{"formula": "AlGeO₃", "sg": "P-31m", "case": "Cl_{O} defect", "xc": "r²SCAN with HSE06 band edges", "remark": "further charges may be stable", "300 K emission peak width (FWHM) for capture of a VBM hole by the -1 charge state [eV]": 0.67}
{"formula": "IrCo₂Nb₂", "sg": "P4/mbm", "xc": "r2SCAN", "electric field gradient (EFG) V_zz at iridium nuclei [×10²¹ V/m²]": 16.8, "η of the EFG at Ir": 0.00, "magnitude of e²qQ/h at the Ir site [MHz]": 331, "highest Ir NQR frequency [MHz]": 166}
{"formula": "pyrite-type MnSe2", "sg": "Pa-3", "xc": "r²SCAN+SOC", "orbital moment μ_L of Mn for spins parallel to the c axis [μB]": 0.015, "orbital moment μ_L of Se for spins parallel to the c axis [μB]": -0.001, "orbital moment μ_L of Mn for b-axis magnetisation [μB]": 0.013, "orbital moment μ_L of Se for b-axis magnetisation [μB]": -0.003}
{"formula": "BiAuPd₆", "sg": "P4/mmm", "case": "recoil-free γ-ray resonance absorption by gold-197", "xc": "r2SCAN", "gold quadrupole splitting Δ [mm/s]": -0.21, "electric field gradient (EFG) V_zz at gold nuclei [×10²¹ V/m²]": -2.00, "η of the EFG at Au": 0.00}
{"formula": "Fm-3m PbSe(111) on P63/mmc BN(0001)", "xc": "r²SCAN+rVV10 with HSE06 band edges", "remark": "this method missed its lab check", "conduction-band offset (film minus the substrate) [eV]": -2.56}
{"formula": "Au₂IrSc₅", "sg": "Pbam", "case": "recoil-free γ-ray resonance absorption by gold-197", "xc": "r2SCAN", "gold quadrupole splitting Δ [mm/s]": -3.44, "electric field gradient (EFG) V_zz at gold nuclei [×10²¹ V/m²]": -30.3, "η of the EFG at Au": 0.67}
{"formula": "HfMg₂O₄", "sg": "C2/m", "case": "Nb_{Hf} defect", "xc": "r²SCAN with HSE06 band edges", "classical barrier for nonradiative hole capture in charge state 0 [eV]": 1.23}
{"formula": "CoIr2", "sg": "Immm", "xc": "r²SCAN+SOC", "magnetic anisotropy energy density [MJ/m³]": 0.79, "E_MCA [meV per magnetic atom]": 0.20, "μ₀H_a [T]": 4.2}